Formula, Symmetry, System, Theory, Remark, Result
HgZn2Se3, Cc, -, PET-OMat-S (machine-learned potential), -, formation energy from the elements -0.53 eV/atom
ZrTaZn4, F-43m, -, HSE12s, -, volume 16.0 A^3/atom
Sr2Sc, R-3m, -, r²SCAN, -, resistivity–mean free path product in the basal plane 17.73 10⁻¹⁶ Ω m²; product of resistivity and electron mean free path along the c direction 20.71 10⁻¹⁶ Ω m²
Cd2STe, R3m, -, Stillinger-Weber (force field), -, lowest ω_opt(Γ) (< 0 if imaginary) 42.85 cm⁻¹
CrNiSe2, P-31m, -, PBEsol+DMFT, not the ground state, maximum PM-phase persistent d-shell moment 3.352 μB; largest unscreened (instantaneous) d-shell local moment 3.583 μB
Ta4AlGa3B4, Cm, -, r²SCAN, -, theoretical band gap 0.00 eV
La3H3I2ClBr3, Cm, -, PET-OMat-S+D3(BJ) (machine-learned potential), -, K_0 24 GPa
MgZr3, Pmm2, -, PBEsol, -, formation energy from the elements 0.07 eV/atom
In3GaAlN5, Cm, -, PBE0, -, theoretical E_g (direct) 2.167 eV
Pb2SnSSe2, I4mm, -, r²SCAN, -, theoretical band gap 0.38 eV
HgCdSTe, R3m, -, PBEsol, -, shear modulus (VRH average) 13.96 GPa; VRH Young's modulus 38.15 GPa; C11 69.63 GPa; C12 36.19 GPa; C13 33.90 GPa; C33 81.17 GPa
ZnCd3Hg2Se4Te2, Cm, -, PBEsol, -, volume 29.2 A^3/atom
InGa4PAs4, R3m, at 2 GPa, HSE06, -, volume 22.9 A^3/atom
SnSi6C, Pm, -, HSE06, -, formation energy from the elements 0.27 eV/atom
Ti4ZnInN2, P-6m2, -, r²SCAN, -, unit cell dimension a 3.044 angstrom; unit-cell parameter c 13.62 angstrom; ρ_calc 6.076 g/cm^3; average nearest-neighbor distance 2.282 angstrom
LaTeF, P63/mmc, -, HISS+SOC, -, theoretical band gap 1.62 eV
Sn3GeSi6, R3m, -, r2SCAN+D3(BJ)-ATM, -, formation energy from the elements 0.15 eV/atom
LaIn2BiTe2S2, P2/m, -, PET-OMat-S (machine-learned potential), -, K_0 31 GPa
AcAgOS, P4/nmm, -, MACE-MPA-0+D3(BJ) (machine-learned potential), -, formation energy from the elements -2.13 eV/atom
Cu2In, I4/mmm, -, r2SCAN+SOC, -, volume 14.7 A^3/atom
ScSbSe, I4/mmm, -, PET-OMat-S (machine-learned potential), -, K_0 69 GPa
SrGe4O9, C2, -, HISS, without LO-TO splitting, highest-frequency Γ mode without LO–TO splitting 952 cm⁻¹
Ti2MoGe2, C2/m, -, HSE06, -, volume 16.1 A^3/atom
Cu3SbS2Te2, Cmm2, on the lattice of Cu3VS2Te2, LDA, -, mean density of states in a window of roughly ±0.2 eV centred on E_F 0.248 states/eV per atom
Mo2Ru3Ni, P3m1, +2.25% shear strain between [11-20] and [1-100], HSE06, -, mean density of states in a window of roughly ±0.2 eV centred on E_F 0.776 states/eV per atom; strain-induced change in total energy 1.917 meV per atom; τ 2.075 GPa
SnGeO4, Pmmm, +1.5% uniaxial strain along [100], rigid-ion Morse (force field), -, volume 10.8 A^3/atom
Zn4SnSe5, I4/mmm, -, r2SCAN+SOC, -, mean density of states in a window of roughly ±0.2 eV centred on E_F 0.191 states/eV per atom
ScRh2In, Fm-3m, -, r²SCAN, -, lowest ω_opt(Γ) (< 0 if imaginary) 165.6 cm⁻¹
full-Heusler Co2FeAl, -, -3.6% uniaxial strain along [001], HSE06, -, theoretical band gap 0.00 eV
CaHfF6, C2/m, -, PBEsol, -, lowest ω_opt(Γ) (< 0 if imaginary) 28.65 cm⁻¹; one-third of the trace of the high-frequency dielectric tensor 1.961; orientationally averaged refractive index in the long-wavelength limit 1.401
Zr3S4Te2, P3m1, -3% biaxial strain in the (0001) plane, rVV10, -, mean density of states in a window of roughly ±0.2 eV centred on E_F 0.309 states/eV per atom; strain-induced change in total energy 17.41 meV per atom; ⟨σ_∥⟩ (tension positive) -3.407 GPa
Ca2ZnGa, Fm-3m, on the lattice of Ca2AuGa, HSE06, -, theoretical band gap 0.00 eV